First-principles data

According to LDA, TiTaSTe3 (space group P3m1) has a D(E) averaged from about 0.2 eV below to about 0.2 eV above EF of 0.643 states/eV per atom.